DFT results

When a surface Ru atom (bonded to H and 9 Ru, and to C of the adsorbate; level with the adsorbate-free surface's top heavy atom) beside intact adsorbed Mo(NtBu)2(NMe2)2 on clean Ru(0001) surface (coverage 0.63 per nm²) is calculated with r2SCAN+rVV10 (remark: partly dissociated, with a bond stretched by over 18%), the ruthenium–hydrogen bond length is 1.93 Å, the d_min(Ru–Ru) is 2.57 Å, the longest Ru–Ru bond is 2.75 Å and the substrate–adsorbate bond distance d(Ru–C) is 2.59 Å.